Calculated properties

optB88-vdW//rev-vdW-DF2 gives the elementary step chain-C6* → 2 CCC* over Mo(110) (chain-C6: a chain of bare carbon atoms) (remark: the same calculation in rev-vdW-DF2 missed its lab check) an activation barrier from the adsorbed reactant of 1.30 eV.